HSE06 run on α-tungsten diphosphide, neutral W self-interstitial (W_i), 36-atom supercell, P-rich conditions (remark: doubtful: it includes the strain energy of another functional's geometry) finished: E_f = 5.4 eV
HSE06 run on tetragonal TiNb2Pt (#131), neutral Ti-site vacancy (V_Ti), 32-atom host supercell, chemical potentials taken from the elemental phases (remark: doubtful: it includes the strain energy of another functional's geometry) finished: E_f = 3.3 eV
r2SCAN+D3(BJ) run on tetragonal Mg2YPd3 (#123), neutral Y-site vacancy (V_Y), 24-atom host supercell, chemical potentials taken from the elemental phases finished: E_f = 2.9 eV
HSE06 run on monoclinic PdTeSe (#11), neutral Se self-interstitial (Se_i), 48-atom host supercell, chemical potentials taken from the elemental phases (remark: doubtful: it includes the strain energy of another functional's geometry) finished: E_f = 2.5 eV
HSE06 run on orthorhombic La2TaN3O (#71), neutral N-site vacancy (V_N) (next to 2 Ta), 35-atom host supercell, chemical potentials taken from the elemental phases (remark: doubtful: it includes the strain energy of another functional's geometry) finished: E_f = 2.5 eV
HSE06 run on orthorhombic Cs2PtSSe (#44), neutral S on the Se site (S_Se), 35-atom host supercell, chemical potentials taken from the elemental phases (remark: doubtful: it includes the strain energy of another functional's geometry) finished: E_f = 0.0 eV
MACE-MPA-0 (machine-learned potential) run on monoclinic Y5S7 (#12), neutral S self-interstitial (S_i), 36-atom supercell, S-rich conditions finished: E_f = -0.3 eV
r²SCAN run on orthorhombic RuPd5GeSi2 (#38), neutral Si-site vacancy (V_Si), 36-atom host supercell, chemical potentials taken from the elemental phases finished: E_f = 2.5 eV
HSE06 run on cubic Zr4N (#221), neutral N-site vacancy (V_N), 40-atom supercell, N-rich conditions (remark: doubtful: it includes the strain energy of another functional's geometry) finished: E_f = 4.0 eV
GGA-PBEsol run on trigonal In8N5As3 (#156), neutral N-site vacancy (V_N) (site 1 of 5), 48-atom host supercell, chemical potentials taken from the elemental phases finished: E_f = 0.0 eV
r2SCAN+D4 run on triclinic ordered Ga0.4Al0.6P0.5Sb0.5 (#1), neutral Sb-site vacancy (V_Sb) (site 3 of 5), 40-atom host supercell, chemical potentials taken from the elemental phases (remark: doubtful: it includes the strain energy of another functional's geometry) finished: E_f = 3.6 eV
LDA run on monoclinic Ta2MoAlN2 (#11), neutral N-site vacancy (V_N) (next to 1 Mo and 5 Ta), 24-atom host supercell, chemical potentials taken from the elemental phases (remark: doubtful: it includes the strain energy of another functional's geometry) finished: E_f = 3.7 eV
HSE06 run on orthorhombic IrNi3Ge2 (#26), neutral Ni-site vacancy (V_Ni) (4-fold site), 24-atom host supercell, chemical potentials taken from the elemental phases (remark: doubtful: it includes the strain energy of another functional's geometry) finished: E_f = 0.8 eV
r²SCAN run on In2GaTe2Se (I4mm), neutral Se-on-Ga antisite, 30-atom cell, from the pure elements finished: E_f = 0.7 eV
LDA run on tetragonal TaPd6Bi (#123), neutral Pd-site vacancy (V_Pd) (next to 8 Pd and 4 Ta), 32-atom host supercell, chemical potentials taken from the elemental phases (remark: doubtful: it includes the strain energy of another functional's geometry) finished: E_f = 2.3 eV
GGA-PBEsol run on tetragonal Sr2Cu4Ga3Sn (#115), neutral Ga-site vacancy (V_Ga) (4-fold site), 30-atom host supercell, chemical potentials taken from the elemental phases finished: E_f = 1.3 eV